First-principles data

gas-phase reaction ZnCl(OiPr) → Zn(OiPr) + Cl by r2SCAN-D4//PBE0-D3(BJ) → BDE_298 433.5 kJ/mol
4H-SiC, Ti incorporated on the Si sublattice, 4H polytype, quasi-cubic (k) Si site, neutral, 1e20 defects/cm³ by PBEsol (partly with r2SCAN force constants) + T-matrix and Boltzmann transport (remark: the same calculation in r2SCAN missed its lab check; from a small supercell, whose images affect the defect strongly) → 300 K lattice thermal conductivity k⊥c 236 W/mK, lattice thermal conductivity along the c axis at room temperature 203 W/mK